First-principles data

* Mg2SO (Cmmm, orthorhombic), shear strain of +1.8% between the [010] and [100] directions: PET-OMAD-S+D3(BJ) (machine-learned potential) energy relative to the unstrained cell -0.113 meV/atom, shear stress 0.020 GPa
* kesterite-type copper zinc tin sulphide, -1.5% axial strain in the [001] direction: vdW-DF2 energy relative to the unstrained cell 0.696 meV/atom, uniaxial stress, positive in tension -0.628 GPa
* In2GaP3 (I-4m2), -1.5% biaxial strain in the (001) plane: vdW-DF2 energy relative to the unstrained cell 3.112 meV/atom, mean in-plane stress, positive in tension -1.270 GPa
* ditin trioxide (C2/m, monoclinic), -2% (001) biaxial strain: MACE-MPA-0+D3(BJ) (machine-learned potential) energy relative to the unstrained cell 4.334 meV/atom, mean in-plane stress, positive in tension -2.521 GPa
* Mg2ScPd3 (P4/mmm, tetragonal), +3% axial strain in the [110] direction: hybrid DFT (HSE06) (remark: doubtful) energy relative to the unstrained cell 7.628 meV/atom
* ordered Mg0.75Zn0.25Se0.25Te0.75 (Cm, monoclinic), under biaxial strain of +1.5% in the (100) plane, other dimensions fixed: DFT (r2SCAN) energy relative to the unstrained cell 4.124 meV/atom, mean in-plane stress, positive in tension 1.394 GPa
* ordered Rb0.5Li0.5GaS2 (I-4, tetragonal), +3% (100) biaxial strain: DFT-PBEsol energy relative to the unstrained cell 6.495 meV/atom, mean in-plane stress, positive in tension 1.436 GPa
* AgAlO2 (P63/mmc), +1% uniaxial strain along [0001]: DFT (LDA) energy relative to the unstrained cell 1.696 meV/atom, uniaxial stress, positive in tension 5.084 GPa